Computed values

Calculations on Tc_{Al} in AlN (aluminum nitride) (charge -2, spin 2, about Cs symmetry, nucleus: Al with 4 N at 1.81 to 1.90 Å, 3.24 Å from the atom with the most spin) with HSE06 (remark: the isotropic part lacks core polarization) yield a smallest-magnitude principal component of A(²⁷Al) of 3.85 MHz, an aluminum-27 A-tensor principal value ranked second by magnitude of 4.40 MHz and a largest-magnitude principal value of the ²⁷Al hyperfine tensor of 5.72 MHz.